DFT results

PBEsol+U predicts that monoclinic CuAgNaF4 (No. 7) (+2.25% shear strain between [010] and [001]) has a magnetization M of 0.14 Bohr magnetons per atom.